Computed values

compound	system	theory	remark	Frenkel-Kontorova shear soliton energy [eV/nm]	E_DW (tensile wall, FK model) [eV/nm]	tensile domain wall width (Frenkel-Kontorova model) [nm]
bilayer In2S3 in the α-In2Se3 structure, fourfold sides pointing away from the interface, on the sliding path from AbBcA BaCcB to AbBcA CbAaC stacking	at -2% biaxial strain, sites lettered from the bottom, anions in capitals	r2SCAN+rVV10	not checked against measurements; a layer's own planes slip at some shifts, so it may keep its form only by symmetry	0.690	1.300	7.01
antiparallel-stacked CaI2 bilayer (interlayer sliding, AbC AcB → AbC BaC)	sites lettered from the bottom, anions in capitals	r2SCAN+rVV10	not checked against measurements	0.379	0.599	4.89
antiparallel bilayer of CaBr2 in the CdI2 structure undergoing interlayer sliding from AbC AcB to AbC BaC stacking	sites lettered from the bottom, anions in capitals	r2SCAN+rVV10	not checked against measurements	0.403	0.635	4.83